The point defect V_O⁰ (site 6 of 6) in trigonal MgZn₅O₆ in P3m1 (36-atom simulation cell, with respect to the elemental phases) was studied in PBE, where its formation enthalpy equals 5.3 eV.
trigonal TaSiC₂ in P3m1 was studied in PBE, where its electronic DOS in a window of about ±0.4 eV centered on the Fermi energy equals 0.257 states/eV per atom.
The (11-20) surface of MgSiO3 in R3c (9.8 Å film) was studied in PBE, where its EA equals 3.1 eV.
Within HSE06, a nanosheet of HfSnZr₂O₈ is found to have a valence band maximum below the vacuum level of 9.1 eV.
Within PBE, monoclinic TaNbCN in Cm is found to have a unit-cell edge length a of 7.738 Å, a unit-cell edge length b of 3.003 Å, a lattice constant c of 5.199 Å, a mass density of 11.11 g/cc, a nearest-neighbor distance averaged over all atoms of 2.231 Å and an interaxial angle β in the conventional cell of 132.1 degrees.
Within PBE, HfRhSi in P-62m is found to have a ΔH_f of -1.0 eV per atom.
The point defect V_Al⁰ in orthorhombic Ga₃AlN₄ in Amm2 (periodic cell with 32 atoms) was studied in PBEsol (remark: doubtful: the moment doesn't fit the electron count, so bands are partly filled on this k-mesh), where its total spin magnetic moment of the cell equals 2.5 Bohr magnetons and its highest spin magnetic moment among all atomic sites equals 0.440 Bohr magnetons.
Within PBEsol, the point defect Cu_Pt⁰ in L1₁-ordered PtCu (periodic cell with 32 atoms) is found to have an electronic DOS in a window of about ±0.4 eV centered on the Fermi energy of 0.502 states/eV per atom.